DFT results

We ran ωB97X-D3(BJ) on gaseous GaMe2(hfac)⁺ (doublet, cation of: (hexafluoroacetylacetonato)dimethylgallium) and found that its θ(O–Ga–O) is 95 deg.
We ran ωB97X-D3(BJ) on gaseous GaMe2(OAc)⁺ (doublet, cation of: (acetato)dimethylgallium) and found that its θ(O–Ga–O) is 68 deg.